Calculated properties

rutile-type ruthenium dioxide, dilute S dopant by r2SCAN (remark: it replaces O) => solution enthalpy at the solid solubility limit 2.12 eV, ΔV on adding the solute 8.9 Å³ per solute atom
CsCl-type nickel monoaluminide, dilute Mn dopant by r2SCAN (remark: it replaces Al) => solution enthalpy at the solid solubility limit 0.12 eV, ΔV on adding the solute 1.2 Å³ per solute atom, solute magnetic moment 3.7 Bohr magnetons
orthorhombic dinickel silicide, dilute Ga dopant by r2SCAN (remark: it replaces Si) => solution enthalpy at the solid solubility limit -0.05 eV, ΔV on adding the solute 2.1 Å³ per solute atom
La5Ir2 in C2/c, dilute Cu solute by r2SCAN (remark: it replaces Ir) => solution enthalpy at the solid solubility limit 0.03 eV, ΔV on adding the solute 1.3 Å³ per solute atom
InPtSr in Pnma, No. 62, dilute Al dopant by r2SCAN (remark: it replaces In) => solution enthalpy at the solid solubility limit 0.25 eV, ΔV on adding the solute -6.6 Å³ per solute atom
AlMnCu2 Heusler alloy in Fm-3m, No. 225, dilute Sb dopant by r2SCAN (remark: it replaces Al) => solution enthalpy at the solid solubility limit 1.08 eV, ΔV on adding the solute 9.6 Å³ per solute atom
Al3Ni2Y in P6/mmm, No. 191, dilute Sr dopant by r2SCAN (remark: it replaces Y) => solution enthalpy at the solid solubility limit 0.57 eV, ΔV on adding the solute 5.4 Å³ per solute atom
Cr2N (dichromium nitride) in P-31m, No. 162, dilute Si dopant by r2SCAN (remark: it replaces Cr) => solution enthalpy at the solid solubility limit 2.15 eV, ΔV on adding the solute 2.3 Å³ per solute atom
Ti9Se2 in Pbam, No. 55, dilute Al dopant by r2SCAN (remark: it replaces Ti) => solution enthalpy at the solid solubility limit 0.48 eV, ΔV on adding the solute -3.3 Å³ per solute atom
Sn4Ni3 in C2/m, No. 12, dilute Ba dopant by r2SCAN (remark: it replaces Sn) => solution enthalpy at the solid solubility limit 2.90 eV, ΔV on adding the solute 18.9 Å³ per solute atom
A15 Ti3Sb, dilute Cu dopant by r2SCAN (remark: it replaces Sb) => solution enthalpy at the solid solubility limit 0.65 eV, ΔV on adding the solute -5.3 Å³ per solute atom, solute magnetic moment 0.1 Bohr magnetons
IrRu7O16 in Immm, No. 71, dilute point defect N_O by r2SCAN => solution enthalpy at the solid solubility limit 0.97 eV, ΔV on adding the solute 0.2 Å³ per solute atom
tetragonal Fe2B in I4/mcm, dilute Pt solute by r2SCAN (remark: it replaces Fe) => solution enthalpy at the solid solubility limit 0.71 eV, ΔV on adding the solute 5.2 Å³ per solute atom, solute magnetic moment 0.2 Bohr magnetons
InMg2Sc3 in P-3m1, No. 164, dilute Cu dopant by r2SCAN (remark: it replaces Mg) => solution enthalpy at the solid solubility limit 0.36 eV, ΔV on adding the solute -11.5 Å³ per solute atom
Nb5N6 in P63/mcm, No. 193, dilute Si dopant by r2SCAN (remark: it replaces Nb) => solution enthalpy at the solid solubility limit 2.12 eV, ΔV on adding the solute -5.4 Å³ per solute atom
L12 PtNi3, dilute Mg dopant by r2SCAN (remark: it replaces Ni) => solution enthalpy at the solid solubility limit 0.76 eV, ΔV on adding the solute 4.6 Å³ per solute atom
Mn2CoGe in Imm2, dilute Ba solute by r2SCAN (remark: it replaces Mn) => solution enthalpy at the solid solubility limit 6.11 eV, ΔV on adding the solute 28.9 Å³ per solute atom
eta2-AlCu, dilute Ge dopant by r2SCAN (remark: it replaces Al) => solution enthalpy at the solid solubility limit 0.65 eV, ΔV on adding the solute 1.2 Å³ per solute atom
Ir3Ca5O12 in P-62m, No. 189, dilute Co dopant by r2SCAN (remark: it replaces Ir) => solution enthalpy at the solid solubility limit 0.44 eV, ΔV on adding the solute -5.1 Å³ per solute atom, solute magnetic moment 0.7 Bohr magnetons
Nb2B3 in Cmcm, No. 63, dilute Si dopant by r2SCAN (remark: it replaces B) => solution enthalpy at the solid solubility limit 1.40 eV, ΔV on adding the solute 7.8 Å³ per solute atom
hexagonal Mn3Ge, dilute Si dopant by r2SCAN (remark: it replaces Ge) => solution enthalpy at the solid solubility limit 0.22 eV, ΔV on adding the solute -4.8 Å³ per solute atom
AlZr3C2 MAX phase in P63/mmc, No. 194, dilute point defect O_C by r2SCAN => solution enthalpy at the solid solubility limit 0.23 eV, ΔV on adding the solute -4.4 Å³ per solute atom
CrB-type tantalum monoboride, dilute Al dopant by r2SCAN (remark: it replaces Ta) => solution enthalpy at the solid solubility limit 1.10 eV, ΔV on adding the solute -2.4 Å³ per solute atom
L10 NiPt in P4/mmm, dilute Ti solute by r2SCAN (remark: it replaces Ni) => solution enthalpy at the solid solubility limit 0.16 eV, ΔV on adding the solute 4.4 Å³ per solute atom, solute magnetic moment -0.2 Bohr magnetons